With PET-MAD-S 1.6 (machine-learned potential), we obtain for C_i⁰ in In3Sn in Pm-3m (In-rich limit, 32-atom supercell) an energy of formation of 2.68 eV. Calculations on Sn_i⁰ in Sn2GeS3Se3 in P3m1 (36-site supercell, all Δμ = 0 relative to the elemental phases) with rVV10 (remark: doubtful) yield an energy of formation of -0.85 eV. With HSE06 hybrid DFT, we obtain for V_N⁰ (6-fold site) in Zr4N5 in C2/m (N-rich limit, 27-atom supercell) (remark: doubtful: it includes the strain energy of another functional's geometry) an energy of formation of 3.87 eV. With r2SCAN meta-GGA, we obtain for a neutral Sc vacancy in ScPt5P in P4/mmm (28-atom cell, from the pure elements) an energy of formation of 5.28 eV.